Simulation summary

When trigonal RbLiUBr₆ (space group P3̄1c, No. 163) is calculated with hybrid DFT (HSE06), the sizes of the largest moments within atomic spheres (U) is 1.94 μB.

When triclinic MgVSiO₅ (space group P1, No. 1) is calculated with hybrid DFT (HSE06), the sizes of the largest moments within atomic spheres (V) is 0.74 μB.

We ran hybrid DFT (HSE06) on tetragonal LiCoInF₆ (space group P4₂nm, No. 102) and found that its sizes of the largest moments within atomic spheres (Co) is 2.66 μB.

We ran hybrid DFT (HSE06) on TlAg2MnCl6 (space group P1) and found that its sizes of the largest moments within atomic spheres (Mn) is 4.48 μB, its sizes of the largest moments within atomic spheres (Ag) is 0.27 μB and its sizes of the largest moments within atomic spheres (Cl) is 0.15 μB.

We ran hybrid DFT (HSE06) on triclinic Ag₂NiPdF₆ (space group P1̄, No. 2) and found that its sizes of the largest moments within atomic spheres (Ni) is 1.74 μB.

We ran hybrid DFT (HSE06) on CaZnVF6 (space group P-31c) and found that its sizes of the largest moments within atomic spheres (V) is 2.29 μB.

We ran hybrid DFT (HSE06) on rhombohedral NiFe₃Sn₂(PO₄)₆ (space group R3, No. 146) and found that its sizes of the largest moments within atomic spheres (Fe) is 3.98 μB, its sizes of the largest moments within atomic spheres (Ni) is 1.73 μB and its sizes of the largest moments within atomic spheres (O) is 0.10 μB.

We ran hybrid DFT (HSE06) on Ce5YN6 (space group C2/m) and found that its sizes of the largest moments within atomic spheres (Ce) is 0.86 μB.

We ran hybrid DFT (HSE06) on MgV2O2F6 (space group C2) and found that its sizes of the largest moments within atomic spheres (V) is 0.77 μB and its sizes of the largest moments within atomic spheres (O) is 0.12 μB.

We ran hybrid DFT (HSE06) on monoclinic FePuF₅ (space group C2/c, No. 15) and found that its sizes of the largest moments within atomic spheres (Pu) is 4.37 μB and its sizes of the largest moments within atomic spheres (Fe) is 3.44 μB.

When orthorhombic KSr₂UO₅ (space group Immm, No. 71) is calculated with hybrid DFT (HSE06), the sizes of the largest moments within atomic spheres (U) is 0.88 μB.

When tetragonal CuMg₃₀ZnO₃₂ (space group P4/mmm, No. 123) is calculated with hybrid DFT (HSE06), the sizes of the largest moments within atomic spheres (Cu) is 0.76 μB.

When monoclinic Zn₂Fe(PO₄)₂·4H₂O (space group P2₁/c, No. 14) is calculated with hybrid DFT (HSE06), the sizes of the largest moments within atomic spheres (Fe) is 3.54 μB.

We ran hybrid DFT (HSE06) on rhombohedral KRhO₃ (space group R3̄, No. 148) and found that its sizes of the largest moments within atomic spheres (Rh) is 0.82 μB.

We ran hybrid DFT (HSE06) on YMn2PaO8 (space group C2) and found that its sizes of the largest moments within atomic spheres (Mn) is 2.62 μB.

When trigonal CsCdUI₆ (space group P312, No. 149) is calculated with hybrid DFT (HSE06), the sizes of the largest moments within atomic spheres (U) is 2.86 μB.

When rhombohedral InUBr₆ (space group R3̄, No. 148) is calculated with hybrid DFT (HSE06), the sizes of the largest moments within atomic spheres (U) is 1.20 μB.

When orthorhombic KVO(AsO₄) (space group Pna2₁, No. 33) is calculated with hybrid DFT (HSE06), the sizes of the largest moments within atomic spheres (V) is 0.76 μB.

When triclinic MgNi₂O₄ (space group P1̄, No. 2) is calculated with hybrid DFT (HSE06), the sizes of the largest moments within atomic spheres (Ni) is 1.67 μB and the sizes of the largest moments within atomic spheres (O) is 0.12 μB.

We ran hybrid DFT (HSE06) on Cs2KVOF5 (space group I4mm) and found that its sizes of the largest moments within atomic spheres (V) is 0.74 μB.

We ran hybrid DFT (HSE06) on triclinic C₉H₂₀ClO₃PV (space group P1̄, No. 2) and found that its sizes of the largest moments within atomic spheres (V) is 0.70 μB and its sizes of the largest moments within atomic spheres (O) is 0.10 μB.

We ran hybrid DFT (HSE06) on weberite-type Ba₂U₂O₇ and found that its sizes of the largest moments within atomic spheres (U) is 0.89 μB.

We ran hybrid DFT (HSE06) on RaMnO3 (space group P63/mmc) and found that its sizes of the largest moments within atomic spheres (Mn) is 2.59 μB.

When monoclinic Na₂CuFeF₇ (space group Cc, No. 9) is calculated with hybrid DFT (HSE06), the sizes of the largest moments within atomic spheres (Fe) is 4.11 μB, the sizes of the largest moments within atomic spheres (Cu) is 0.83 μB and the sizes of the largest moments within atomic spheres (F) is 0.11 μB.

When NaTl2MnBr6 (space group P-1) is calculated with hybrid DFT (HSE06), the sizes of the largest moments within atomic spheres (Mn) is 3.95 μB.

When triclinic LiWF₆ (space group P1̄, No. 2) is calculated with hybrid DFT (HSE06), the sizes of the largest moments within atomic spheres (W) is 0.44 μB.

When orthorhombic CoWO₃F₂ (space group Cmcm, No. 63) is calculated with hybrid DFT (HSE06), the sizes of the largest moments within atomic spheres (Co) is 2.60 μB.

We ran hybrid DFT (HSE06) on triclinic La₂FeGeO₆ (space group P1̄, No. 2) and found that its sizes of the largest moments within atomic spheres (Fe) is 3.41 μB.

When Li3MnV(PO4)2F2 (space group P-1) is calculated with hybrid DFT (HSE06), the sizes of the largest moments within atomic spheres (Mn) is 4.22 μB and the sizes of the largest moments within atomic spheres (V) is 1.55 μB.

When hureaulite (Mn₅(HPO₄)₂(PO₄)₂·4H₂O) is calculated with hybrid DFT (HSE06), the sizes of the largest moments within atomic spheres (Mn) is 4.28 μB.

When CaW2O6 (space group P1) is calculated with hybrid DFT (HSE06), the sizes of the largest moments within atomic spheres (W) is 0.28 μB.

We ran hybrid DFT (HSE06) on rhombohedral KLi₆WO₆ (space group R3̄m, No. 166) and found that its sizes of the largest moments within atomic spheres (W) is 0.46 μB.